{"formula": "Sc₂C (discandium carbide)", "sg": "P3̄m1", "case": "dilute Pt solute", "xc": "r2SCAN meta-GGA", "heat of solution of Pt [eV]": -0.84, "heat of solution of Pt at saturation [eV]": 2.30, "change of volume by one atom of Pt [Å³]": 10.5, "binding energy of Pt with a vacancy [eV]": 0.01}
{"formula": "BC₈Ti₈V₂₄", "sg": "Pm", "case": "NSP calculation", "xc": "r2SCAN meta-GGA", "density [g/cm³]": 5.82, "cohesive energy [eV/atom]": 5.62, "states at Fermi level [per eV per atom]": 0.663}
{"formula": "double perovskite Ba₂DyO₆Sb", "xc": "r2SCAN meta-GGA", "depth of the self-trapped hole's level [eV]": 1.51, "hole self-trapping energy [eV]": 0.37}
{"formula": "Mn3GaN", "sg": "Pm-3m", "xc": "r2SCAN meta-GGA", "shear modulus [GPa]": 68, "Young's modulus [GPa]": 170}
{"formula": "CuZn3InS5", "sg": "C2221", "xc": "r2SCAN meta-GGA", "formation energy [eV per atom]": -0.84}
{"formula": "Re₃VZr₂", "sg": "P6₃/mmc", "case": "(101̄1) facet", "xc": "r2SCAN meta-GGA", "surface energy [J/m²]": 3.03}
{"formula": "NaAlTe2", "sg": "I4/mcm", "case": "(110) surface", "xc": "r²SCAN+rVV10", "remark": "may be polar", "surface energy [J/m²]": 0.79}
{"formula": "AgNb2S4", "sg": "P3m1", "case": "scheme: MBD-FI, parts: layers", "xc": "HSE06 without dispersion (on r²SCAN+rVV10's structures)", "exfoliation energy in HSE06 without a dispersion term [meV/Å²]": -0.9}
{"formula": "S₄SeZn₅", "sg": "I4̄", "case": "neutral Zn vacancy defect", "xc": "r²SCAN+rVV10", "change of the net moment by a vacancy [μB]": 0.94}
{"formula": "Mg₄Ni₅Sb₄", "sg": "R3m", "xc": "r2SCAN meta-GGA", "bulk modulus [GPa]": 100}
{"formula": "olivine-type Ca₂Se₄Si", "xc": "r2SCAN meta-GGA", "shear modulus [GPa]": 17, "Young's modulus [GPa]": 44}
{"formula": "InPd₆Pt", "sg": "C2/m", "case": "(312̄) facet", "xc": "r2SCAN meta-GGA", "surface energy [J/m²]": 1.46}
{"formula": "Cr₅W₃", "sg": "Amm2", "xc": "r2SCAN meta-GGA", "mean energy of a set of vacancies [eV]": 3.02}
{"formula": "Cu₂HgSSiTe₃", "sg": "Cm", "xc": "HSE06 hybrid DFT", "calculated band gap [eV]": 0.78}
{"formula": "AgAl₂Ga", "sg": "R3̄m", "case": "(101̄7) facet", "xc": "r2SCAN meta-GGA", "work function [eV]": 4.33}
{"formula": "GeS₃Y₄", "sg": "R3̄m", "xc": "r²SCAN+rVV10", "bulk modulus [GPa]": 87}